Simulation summary

compound	case	functional	remark	reaction threshold energy from thermochemistry at 0 K [eV]
gas-phase dissociative ionization e⁻ + Mo(CO)5(CNMe) → Mo(CO)4(CNMe)⁺ + CO + 2 e⁻	CNMe: methyl isocyanide	PBE0-D3(BJ)//ωB97X-D3(BJ)	not checked against measurements	9.18
gas-phase ion-pair formation e⁻ + ZnEt(OH) → ZnEt⁺ + OH⁻ + e⁻	-	B2GP-PLYP-D3(BJ)//ωB97X-D3(BJ)	not checked against measurements	9.50
gas-phase dissociative electron attachment e⁻ + GaMe3(PH3) → GaMe2(PH3) + CH3⁻	-	r2SCAN-D4//ωB97X-D3(BJ)	not checked against measurements	3.04
dissociative ionization of gaseous POCl₂ into PCl₂ + O⁺ + 2 e⁻ by electron impact	-	ωB97M-V//ωB97X-D3(BJ)	not checked against measurements	18.57
the gas-phase dissociative electron attachment e⁻ + IrCp(chd) → Ir(chd)⁻ + Cp	chd: 1,3-cyclohexadiene	r2SCAN-D4//ωB97X-D3(BJ)	not checked against measurements	4.48
gas-phase ion-pair formation e⁻ + CoMe(CO)3 → CoMe(CO)2⁻ + CO⁺ + e⁻	-	B2GP-PLYP-D3(BJ)//ωB97X-D3(BJ)	not checked against measurements; the double hybrid and the other functionals disagree; a ground state's spin is unsure	15.30
gas-phase dissociative electron attachment e⁻ + SnCl3(OiPr) → SnCl3 + OiPr⁻	-	PBE0-D3(BJ)//ωB97X-D3(BJ)	not checked against measurements	1.33
dissociation of an isolated HCOOH molecule into O₂CH and H⁻ upon capture of a free electron	parent molecule: formic acid	B2GP-PLYP-D3(BJ)//ωB97X-D3(BJ)	not checked against measurements	4.27
the gas-phase dissociative electron attachment e⁻ + GaMe → Ga⁻ + CH3	-	r2SCAN-D4//ωB97X-D3(BJ)	not checked against measurements; an atom's spin-orbit lowering may be too small	2.07
gas-phase dissociative ionization e⁻ + Hf(NH2)(NMe2)2 → Hf(NH2)(NMe2) + NMe2⁺ + 2 e⁻	-	r2SCAN-D4//ωB97X-D3(BJ)	not checked against measurements; a ground state's spin is unsure; the ion is taken intact, though it has a lower isomer	12.65
the gas-phase dissociative electron attachment e⁻ + InMeCl2 → InMeCl + Cl⁻	-	r2SCAN-D4//ωB97X-D3(BJ)	not checked against measurements	0.30
gas-phase ion-pair formation e⁻ + GaMe(NMe2)2 → GaMe(NMe2)⁺ + NMe2⁻ + e⁻	-	PBE0-D3(BJ)//ωB97X-D3(BJ)	not checked against measurements	8.74